We ran vdW-DF-cx on Br2SSr2 [R-3m] and found that its enthalpy of formation is -2.47 eV atom⁻¹. When ordered NaBeAs0.25P0.75 [Imm2] is calculated with DFT (PBEsol), the enthalpy of formation is -0.43 eV atom⁻¹. We ran PET-OMat-S+D3(BJ) (machine-learned potential) on CdHgZn2Te4 [P-42m] and found that its enthalpy of formation is -0.29 eV atom⁻¹. When AuInPt2 [P4/mmm] is calculated with SCAN+rVV10, the enthalpy of formation is -0.36 eV atom⁻¹.